DFT results

When TiTaAl4 (Amm2, #38) (-2% isotropic strain within the (010) plane) is calculated with GGA-PBE, the maximum first-shell bond length around tantalum is 3.024 Å and the (010) out-of-plane strain is 1.451 %.

We ran GGA-PBEsol on HfTa3 (Cmmm) (+3% uniaxial strain along [001]) and found that its maximum first-shell bond length around tantalum is 3.470 Å and its average Poisson strain is -0.952 %.

We ran r2SCAN meta-GGA on LaTaO4 (P2/c, #13) (-1% uniaxial strain parallel to [001]) and found that its maximum first-shell bond length around tantalum is 2.208 Å and its average Poisson strain is 0.365 %.

We ran GGA-PBE on Ta10Ge3Si3 (Fmm2, #42) and found that its maximum first-shell bond length around tantalum is 3.430 Å.

We ran GGA-PBEsol on Ta2O5 (Cmmm) (+0.8% biaxial strain in the (001) plane) and found that its maximum first-shell bond length around tantalum is 2.214 Å and its (001) out-of-plane strain is -0.086 %.

We ran r2SCAN meta-GGA on TaVNbCN2 (Amm2, #38) (-1.5% isotropic strain within the (010) plane) and found that its maximum first-shell bond length around tantalum is 2.167 Å and its (010) out-of-plane strain is 1.053 %.

We ran r2SCAN meta-GGA on TiTaVSi6 (P2) (-2% biaxial strain in the (001) plane) and found that its maximum first-shell bond length around tantalum is 2.700 Å and its (001) out-of-plane strain is 0.825 %.

We ran r2SCAN meta-GGA on TaWN2 (Cm, #8) (+1.6% isotropic strain within the (001) plane) and found that its maximum first-shell bond length around tantalum is 2.108 Å and its (001) out-of-plane strain is -1.204 %.

When TaMoSn2S8 (Pmm2, #25) is calculated with r²SCAN+D3(BJ), the maximum first-shell bond length around tantalum is 2.474 Å.

We ran GGA-PBEsol on TaNbN2 (Pmm2, #25) (+1% isotropic strain within the (001) plane) and found that its maximum first-shell bond length around tantalum is 2.228 Å and its (001) out-of-plane strain is -0.556 %.

We ran GGA-PBE on TaMoPt4Si6 (Pm, #6) (+0.8% uniaxial strain parallel to [001]) and found that its maximum first-shell bond length around tantalum is 2.981 Å and its average Poisson strain is -0.226 %.

We ran DFT-LDA on Ta3NbO10 (Pm, #6) (+3.6% isotropic strain within the (001) plane) and found that its maximum first-shell bond length around tantalum is 2.020 Å and its (001) out-of-plane strain is 0.577 %.